BeHgS2 (P-4m2) | HSE06 hybrid DFT | calculated largest eigenvalue gap in the neighborhood of the Fermi level: 2.085 eV | calculated HOMO-LUMO gap: 2.085 eV